Calculated properties

Q: What does DFT-HSE06 give for orthorhombic SrLu2O4 (strontium lutetium oxide) (Cmcm)?
A: The computed minimum vertical gap between the valence and conduction bands is 4.82 eV and the computed electronic band gap E_g with SOC included is 4.68 eV.

Task: estimate the DFT-HSE06 result for monoclinic Cd2Sn2SbP3 (C2).
Answer: computed minimum vertical gap between the valence and conduction bands 0.80 eV and computed electronic band gap E_g with SOC included 0.74 eV